Simulation summary

CaMgF4 [I41md] by LDA -> enthalpy of mixing ΔH_mix from the P42/mnm end members MgF2 and CaF2 35.49 meV/atom